{"compound": "Ca₄Cu", "space_group": "No. 9", "system": "Li on the Cu site, site fraction 1/6", "method": "optB88-vdW", "electronic density of states near the Fermi level (within about 0.4 eV) [states/eV per atom]": 0.967}